Simulation summary

Crystal  Symmetry  Theory  Remark  Formation energy per atom [eV/atom]  experiment
Sn4Se3S  Cm  PET-MAD-S 1.6 (machine-learned potential)  doubtful: it includes the strain energy of another functional's geometry  -0.45  -
Cd₃HgZn₂TeSe₅  Cm  DFT (PBEsol)  -  -0.49  -
CuAgHgSnS4  I-4  PET-MAD-S 1.6 (machine-learned potential)  -  -0.37  -
Ru2CuZn  P4mm  PET-MAD-S 1.6 (machine-learned potential)  -  0.04  -
HgSnBi2  I-42d  DFT (PBEsol)  -  0.13  -
Li₄SSe  R-3m  DFT-LDA  doubtful: it includes the strain energy of another functional's geometry  -1.38  -
Cs₂KZrOF₅  I4mm  DFT (r2SCAN)  -  -3.39  -
potassium metaphosphate  R3m  SevenNet-0 (machine-learned potential)  -  -2.06  KPO3 (monoclinic, P21/c): formation enthalpy -1246 kJ/mol
NbRuNiCu  Pmmm  hybrid DFT (HSE06)  -  -0.17  -
La₄SeO  Cm  SCAN+rVV10  doubtful: it includes the strain energy of another functional's geometry  -1.56  -
strontium molybdate  P4/nbm  DFT (r2SCAN)  -  -2.77  SrMoO4 (I41/a): formation enthalpy -1561.1 kJ/mol (298 K)
ScSb₃Se₂Te₄  R3m  HSE06+D3(BJ)  doubtful: it includes the strain energy of another functional's geometry  -0.52  -
CuHfN₂  I4₁/amd  r2SCAN+rVV10  -  -0.90  -
HfZrTa2Si2  Fmm2  DFT (PBEsol)  -  -0.71  -
CsBaF₃  R3c  DFT (PBEsol)  -  -3.36  -
WRh₂Al  P4/mmm  r2SCAN+rVV10+SOC  -  -0.63  -